First-principles data

[harmonic transition-state theory on r2SCAN+rVV10//rev-vdW-DF2] decomposition of surface-bound CH2C(O)CHC(CH2)O to surface-bound CH2C(O)CHC(CH)O and H on Ru(0001) with 3.9 coadsorbed CO per nm², supercell area of 1.02 nm² (remark: the same calculation in rev-vdW-DF2 missed its lab check on clean surfaces' barriers): log10(k_f/s⁻¹) at 200 °C = 4.0, log10(k_f/s⁻¹) at 300 °C = 5.7, log10(k_f/s⁻¹) at 400 °C = 6.9, log10(k_rev/s⁻¹) at 300 °C, per site at unit coverages = 7.2